crystal & space group & case & method & remark & result \\
\hline
C18H12N4 & P-1 & at 0.5 GPa & PBEsol+D3(BJ) & doubtful & m$_h$* (harmonic average over directions) 0.815 m_e \\
ordered Al$_{0.5}$Ga$_{0.5}$S & Cm & - & vdW-DF2 & doubtful: it includes the strain energy of another functional's geometry & formation energy from the elements -1.0 eV per atom \\